Calculated properties

Within hybrid DFT (HSE06), indium at the tin position paired with the hydrogen interstitial in tetragonal rutile tin dioxide (charge +1, spin 1/2, about C1 symmetry, nucleus: Sn with 6 O at 2.05 to 2.08 Å, 4.8 Å from the atom with the most spin) (remark: the isotropic part lacks core polarization) is found to have an isotropic component of the tin-119 hyperfine tensor of 15.5 MHz and a ¹¹⁹Sn dipolar hyperfine coupling T (A∥ = a_iso + 2T) of -0.89 MHz.